Calculated properties

yttrium monocarbide in No. 33 was studied in r2SCAN+rVV10, where its crystal density equals 4.97 g/cc, its energy relative to competing phases equals 84 meV per atom, its cohesive energy Ec equals 6.42 eV atom⁻¹ and its DOS at the Fermi level equals 0.33 per eV per atom.
CaAs2Se4 in No. 5 was studied in r2SCAN meta-GGA, where its crystal density equals 4.18 g/cc, its energy relative to competing phases equals 68 meV per atom and its cohesive energy Ec equals 3.26 eV atom⁻¹.
Within r2SCAN meta-GGA, Dy2PdGeO6 in No. 2 is found to have a crystal density of 8.42 g/cc and an energy relative to competing phases of 63 meV per atom.
InSi2Sb in No. 4 was studied in r2SCAN+rVV10, where its crystal density equals 4.42 g/cc, its energy relative to competing phases equals 59 meV per atom, its cohesive energy Ec equals 3.81 eV atom⁻¹ and its DOS at the Fermi level equals 0.01 per eV per atom.
Si2BP in No. 122 was studied in r2SCAN meta-GGA, where its crystal density equals 2.68 g/cc, its energy relative to competing phases equals 36 meV per atom and its cohesive energy Ec equals 4.93 eV atom⁻¹.
Within r2SCAN+rVV10, Y2Co2Se5 in P-4m2 is found to have a crystal density of 5.49 g/cc, an energy relative to competing phases of 35 meV per atom, a cohesive energy Ec of 4.89 eV atom⁻¹ and a DOS at the Fermi level of 0.01 per eV per atom.
SnNb2O7 in C2/c was studied in r2SCAN meta-GGA, where its crystal density equals 5.72 g/cc, its energy relative to competing phases equals 4 meV per atom and its cohesive energy Ec equals 6.18 eV atom⁻¹.
gold was studied in r2SCAN meta-GGA, where its crystal density equals 18.65 g/cc, its energy relative to competing phases equals 2 meV per atom, its cohesive energy Ec equals 3.42 eV atom⁻¹ and its DOS at the Fermi level equals 0.27 per eV per atom. Measurements on it find a density of 19.3 g/cm³ (pure) and a cohesive energy of 92 kcal/mol (298 K).